Ni9PtFeMn [No. 99] by PBEsol (remark: doubtful: it includes the strain energy of another functional's geometry) -> energy of mixing from Fe2PtNi9 and Mn2PtNi9 in the P4/mmm structure -0.657 meV/atom